First-principles data

freestanding (011)-oriented Hf0.5Zr0.5O2 thin film 8 cation layers thick, cut from the ferroelectric orthorhombic Pca2_1 phase, polar axis c, Hf and Zr in alternate planes, at -3% biaxial strain, with 1 × (OH⁻ added on the positive face and H⁺ added on the negative face) per 35 Å² cell by r2SCAN+rVV10 (remark: not checked against measurements; sensitive to the arrangement of H; the k-mesh can miss a band edge) → χ (bulk CBM, P⁺ surface) 2.57 eV, electron affinity from the bulk CBM at the negative polar surface 1.67 eV
Ge-site-doped SiGe (F-43m) with 7.3×10²⁰ B atoms per cm³ (3.12% of that sublattice), ordered alloy, periodically repeated neutral dopants, lattice constants fixed at the undoped r2SCAN values, no SOC by HSE06 on r2SCAN geometries (remark: not checked against measurements) → p/NA 1, calculated host Eg without dopants 1.091 eV
wurtzite zinc(II) oxide, vacancy-N pair (V(O)–N(O)), net charge +1 e by r2SCAN (remark: such values missed their lab check) → initial-state O 1s core-level binding-energy shift relative to the perfect crystal, averaged over 2 atoms 3.6 Å from the defect center 0.67 eV, initial-state O 1s BE shift vs. pristine bulk (one atom, 4.0 Å from defect center) 0.11 eV, initial-state O 1s core-level binding-energy shift relative to the perfect crystal, averaged over 2 atoms 4.3 Å from the defect center 0.67 eV, initial-state O 1s core-level binding-energy shift relative to the perfect crystal, averaged over 2 atoms 4.6 Å from the defect center 0.62 eV
a-In–Ga–Zn–O with cation ratio In:Ga:Zn = 1:3:2, Zn atom (bonded to 4 O; to 5 O without the defect; 2.63 Å from the defect) at an O vacancy holding one H (charge +1; as H on metal; the missing O was bonded to 2 In, 1 Ga and 1 Zn; nearest metals Ga at 1.7 Å, In at 2.1 Å, In at 2.6 Å, Zn at 2.6 Å and Ga at 3.7 Å) by HSE06 on r2SCAN geometries (remark: such values missed their lab check; a learned potential made the glass) → ⁶⁷Zn NMR quadrupolar coupling parameter C_Q 26.3 MHz
a-In–Ga–Zn–O with cation ratio In:Ga:Zn = 4:2:3, O atom (bonded to 4 In; 3.83 Å from the defect) at an O vacancy holding two H (charge 0; as two H on metals; the missing O was bonded to 3 In and 1 Zn; nearest metals Zn at 2.1 Å, In at 2.2 Å, In at 2.3 Å, In at 2.5 Å and Zn at 3.1 Å) by r2SCAN (remark: not checked against measurements; a learned potential made the glass; with the core hole its sign may differ) → O 1s BE shift (initial state only) vs. mean O BE of the defect-free film -0.01 eV, initial-state ΔBE(O 1s) vs. the same atom without the defect 0.16 eV
clean ruthenium (0001) surface, (cyclopentadienyl)tris(dimethylamido)hafnium adsorbed on a full inhibitor layer of butanoic acid (bound by nPrCOOH → C4H7O2* + ½ H2; 6.3 per nm²), less one molecule per cell,, 1.57 nm² supercell by transition-state theory on optB88-vdW//r2SCAN+rVV10 (remark: not checked against measurements; with estimated vibrations) → log10(k_des/s⁻¹) for molecular desorption at 150 °C 10.5, log10(k_des/s⁻¹) for molecular desorption at 250 °C 12.2
Sb in place of one Ir atom 4.4 Å below the Al/Ir-terminated IrAl(110) surface by rev-vdW-DF2 (remark: this method missed its lab check on pure metals) → Sb-on-Ir defect formation energy E_f (chemical potentials: gas-phase SbH3 − 3/2 H2 for Sb, elemental solid for Ir) 3.23 eV
gas-phase silylation reaction TiF4 + Si2H6 → Ti(SiH3)F3 + SiH3F by PW6B95-D3(BJ)//ωB97X-D3(BJ) (remark: not checked against measurements) → ΔH‡ (298 K, singlet path, vs. separated reactants) 139.6 kJ mol⁻¹
gas-phase protolysis RuCp2 + HI → RuCpI + CpH by transition-state theory with Eckart tunneling on PW6B95-D3(BJ)//ωB97X-D3(BJ) (remark: the same calculation in ωB97M-V missed its lab check on rates) → decadic logarithm of the reaction rate constant in cm³ per molecule per second at 100 °C in the high-pressure limit -29.7, decadic logarithm of the reaction rate constant in cm³ per molecule per second at 200 °C in the high-pressure limit -25.8, decadic logarithm of the reaction rate constant in cm³ per molecule per second at 300 °C in the high-pressure limit -23.5, decadic logarithm of the reaction rate constant in cm³ per molecule per second at 400 °C in the high-pressure limit -21.9
thermal ALD of TiAl on Al-terminated γ-TiAl(110) from TiF4, then Al(CH3CH(CH2)CH3)3, doses: 10 Pa for 2 s then 100 Pa for 10 s, with 5 s purges by a mean-field microkinetic model on rev-vdW-DF2 (worse than guessing on published processes) (remark: this model missed its lab check; saturation is unsure, as dense layers rebuild the surface; growth, off the film's composition, with solid TiC favoured; the co-reactant alone keeps depositing its own metal) → net growth per cycle (GPC) of Al at 200 °C 11 atoms/nm², net growth per cycle (GPC) of Ti at 200 °C 3.6 atoms/nm²
Si_2O≡Si dangling bond near the Si(001)/HfO2 interface, 0.4 Å into the Si from interface 1, the upper (001) face of Si against HfO2, total charge 0, reaction: Si-H → bare Si + H on a nearby anion by HISS (remark: one path at one site in one model; the same calculation in HSE06 missed its lab check) → forward reaction barrier 1.96 eV
[Y(OH)2(H2O)5]⁺ cation in water, capped octahedral, singlet by B3LYP-D4/C-PCM with no outer waters → shortest Y–OH bond length 2.167 Å, Y–OH bond length (max) 2.180 Å, length of the shortest Y–OH₂ bond 2.429 Å, length of the longest yttrium–water bond 2.478 Å
Hf2Al3 (Fdd2, no. 43) by RPBE//rev-vdW-DF2 (remark: not checked against measurements) → free energy of formation at 200 °C from harmonic phonons -0.394 eV atom⁻¹, free energy of formation at 300 °C from harmonic phonons -0.389 eV atom⁻¹, free energy of formation at 400 °C from harmonic phonons -0.384 eV atom⁻¹
wurtzite AlN doped with 8.33% Lu on the cation sites, (0001) film, +1% biaxial strain, one Al44Lu4N48 SQS, single-domain by r2SCAN (remark: not checked against measurements) → C11 351 GPa, C12 127 GPa, C13 112 GPa, C33 306 GPa, C44 117 GPa
low-density amorphous InGaZnO4 (5.53 g/cm³), O atom (bonded to 1 In and 2 Zn; to 2 In and 2 Zn without the defect; 3.35 Å from the defect) at interstitial H (charge +1; as a hydroxyl; nearest metals In at 2.6 Å, Ga at 2.6 Å, In at 3.0 Å, Ga at 3.0 Å and Zn at 3.5 Å) by r2SCAN (remark: such values missed their lab check; a learned potential made the glass; includes a lasting rearrangement of the glass) → nuclear quadrupole coupling constant C_Q of ¹⁷O 2.88 MHz, ηQ 0.09
zinc-blende gallium(III) arsenide (F-43m, no. 216), Ru-for-Ga substitution, charge state +1, free-carrier scattering neglected, defect concentration 1 × 10²⁰ cm⁻³ by HSE06 (partly with r2SCAN force constants) + T-matrix and Boltzmann transport (remark: the same calculation in r2SCAN missed its lab check on dopants that give free carriers; the defect's scattering is probably a little low; from a small supercell, whose images affect the defect strongly) → phonon thermal conductivity kph at 300 K for a Casimir length of 20 nm 6.48 W/(m K), phonon thermal conductivity kph at 300 K for a Casimir length of 100 nm 14.2 W/(m K), phonon thermal conductivity kph at 300 K for a Casimir length of 1000 nm 27.0 W/(m K)